Simulation summary

| Crystal | Symmetry | System | Method | Remark | Total energy with respect to the P3m1 configuration with 33% unlike-atom pairs [meV/atom] |
|---|---|---|---|---|---|
| Zn2CdSe3 | P6_3mc | - | MACE-MPA-0+D3(BJ) (machine-learned potential) | - | -0.132 |
| InAlGaP3 | P1 | - | PW91 | doubtful: it includes the strain energy of another functional's geometry | -9.412 |
| GaAlN2 | P3m1 | P3m1 order with 17% unlike pairs | GGA-PBE | - | -0.868 |